Simulation summary

Q: What does DFT (PBEsol) give for the (101) surface of Nb4GaSb2 (I4/mcm) (4.5 Å film)?
A: The surface energy γ is 1.72 J/m^2.

Task: estimate the DFT (PBEsol) result for the CsGeBiBr₆ (112̄0) surface (P312) (3.6-Å-thick slab).
Answer: surface energy γ 0.15 J/m^2

Q: What does rev-vdW-DF2 give for the CaAg₂SiSe₄ (100) surface (I222) (7.0-Å-thick slab) (remark: doubtful: it includes the strain energy of another functional's geometry)?
A: The surface energy γ is 0.32 J/m^2.

Q: What does DFT-LDA give for the ScInSe₂ (112̄0) surface (R3̄m) (5.8-Å-thick slab) (remark: doubtful: it includes the strain energy of another functional's geometry)?
A: The surface energy γ is 0.83 J/m^2.

Q: What does r2SCAN meta-GGA give for the PtTe (101) surface (P4₂/mmc) (3.4-Å-thick slab)?
A: The surface energy γ is 0.76 J/m^2.

Task: estimate the r2SCAN meta-GGA result for the W₃MoC₄ (112̄0) surface (P6̄m2) (7.2-Å-thick slab).
Answer: surface energy γ 3.90 J/m^2

Task: estimate the DFT (PBEsol) result for the MgCd₂S₃ (101̄0) surface (P3̄m1) (9.8-Å-thick slab).
Answer: surface energy γ 0.98 J/m^2

Q: What does HISS give for the (110) surface of In2PSb (I-42d) (4.4 Å film) (remark: doubtful: it includes the strain energy of another functional's geometry)?
A: The surface energy γ is 0.47 J/m^2.

Q: What does DFT (PBEsol) give for the (100) surface of Hf4ZrC2N3 (C2/m) (18.6 Å film)?
A: The surface energy γ is 3.12 J/m^2.

Q: What does CHGNet 0.3.0 (machine-learned potential) give for the L12 Ni₃Sn (111) surface (Pm3̄m) (8.5-Å-thick slab)?
A: The surface energy γ is 1.02 J/m^2.

Task: estimate the r²SCAN+SOC result for the (100) surface of ScRhAu2 (I4/mmm) (9.7 Å film) (remark: doubtful: it includes the strain energy of another functional's geometry).
Answer: surface energy γ 1.81 J/m^2

Task: estimate the MACE-MPA-0 (machine-learned potential) result for the (110) surface of Y4HfRh5 (P4/mmm) (7.0 Å film).
Answer: surface energy γ 1.16 J/m^2

Q: What does MEAM (force field) give for the (110) surface of Ni4Cu5 (I4/mmm) (10.5 Å film)?
A: The surface energy γ is 1.68 J/m^2.

Q: What does HSE06 hybrid DFT give for the (10-10) surface of NbCoP (P-62m) (20.8 Å film) (remark: doubtful: it includes the strain energy of another functional's geometry)?
A: The surface energy γ is 2.91 J/m^2.

Q: What does r²SCAN+SOC give for the IrCuZnGa (100) surface (I4̄m2) (9.5-Å-thick slab)?
A: The surface energy γ is 1.61 J/m^2.

Task: estimate the r2SCAN meta-GGA result for the CaY₅Se₆ (010) surface (C2/m) (6.0-Å-thick slab).
Answer: surface energy γ 1.01 J/m^2

Task: estimate the r2SCAN meta-GGA result for the RhNi₂Te₆ (101̄0) surface (P3̄1m) (17.5-Å-thick slab).
Answer: surface energy γ 0.65 J/m^2

Q: What does r²SCAN+rVV10+SOC give for the (110) surface of CdZnS2 (Pmn21) (13.7 Å film) (remark: doubtful: it includes the strain energy of another functional's geometry)?
A: The surface energy γ is 0.53 J/m^2.

Q: What does MS-PBEl give for the Pt₃Sn₄ (110) surface (C2/m) (8.0-Å-thick slab) (remark: doubtful: it includes the strain energy of another functional's geometry)?
A: The surface energy γ is 1.06 J/m^2.

Task: estimate the r2SCAN meta-GGA result for the TaSi₂C₃ (110) surface (Cmc2₁) (9.8-Å-thick slab).
Answer: surface energy γ 2.52 J/m^2

Q: What does HSE06 hybrid DFT give for the Hf₄Sb₂AsP (112̄0) surface (P3̄m1) (3.8-Å-thick slab) (remark: doubtful: it includes the strain energy of another functional's geometry)?
A: The surface energy γ is 1.07 J/m^2.

Task: estimate the HISS result for the (001) surface of YGeBi (Cmcm) (10.4 Å film) (remark: doubtful: it includes the strain energy of another functional's geometry).
Answer: surface energy γ 0.74 J/m^2

Q: What does MACE-MPA-0 (machine-learned potential) give for the BaIr₂As₂ (100) surface (I4/mmm) (6.1-Å-thick slab)?
A: The surface energy γ is 0.96 J/m^2.

Task: estimate the r²SCAN+SOC result for the Ca₃InN₃ (0001) surface (P6₃/m) (7.5-Å-thick slab).
Answer: surface energy γ 0.62 J/m^2

Task: estimate the r2SCAN meta-GGA result for the (100) surface of BaSrCdAs2 (Cmc21) (9.0 Å film).
Answer: surface energy γ 0.85 J/m^2

Task: estimate the DFT (PBEsol) result for the Sc₄CoCu₃ (110) surface (P4/mmm) (8.9-Å-thick slab).
Answer: surface energy γ 1.43 J/m^2

Task: estimate the PET-OMAD-S (machine-learned potential) result for the KIrSe₂ (112̄0) surface (R3̄m) (5.8-Å-thick slab).
Answer: surface energy γ 0.85 J/m^2

Q: What does MACE-MPA-0 (machine-learned potential) give for the KMnSb (100) surface (P4/nmm) (11.4-Å-thick slab) (remark: not the ground state)?
A: The surface energy γ is 0.42 J/m^2.

Task: estimate the vdW-DF-C09 result for the Ti₇Co₆ (101̄1) surface (R3̄m) (12.5-Å-thick slab) (remark: doubtful: it includes the strain energy of another functional's geometry).
Answer: surface energy γ 3.16 J/m^2

Task: estimate the r2SCAN meta-GGA result for the (11-20) surface of Nb2Ru (P-3m1) (9.0 Å film).
Answer: surface energy γ 2.54 J/m^2

Task: estimate the DFT-LDA result for the Si₂CSn (100) surface (Fmm2) (9.2-Å-thick slab) (remark: doubtful: it includes the strain energy of another functional's geometry).
Answer: surface energy γ 1.15 J/m^2

Q: What does r2SCAN meta-GGA give for the Zr₃RhGa₅ (101̄0) surface (P6̄2m) (5.7-Å-thick slab)?
A: The surface energy γ is 1.67 J/m^2.